Simulation summary

Within rev-vdW-DF2, the Al(CH3CH(CH2)CH3)I adspecies on (110)-oriented, aluminum-terminated Al3Ti (remark: some starts fell apart, so it may be short-lived) is found to have a d_min(Al–Ti), adsorbate Al to surface Ti of 2.68 Å, a shortest bond between an Al atom of the adsorbate and an Al atom of the surface of 2.83 Å, a d_min(I–Al), adsorbate I to surface Al of 2.79 Å, an aluminum–carbon bond length in the adsorbate of 2.00 Å, a largest C-C bond length inside the adsorbate of 1.54 Å and an aluminum–iodine bond length in the adsorbate of 2.82 Å.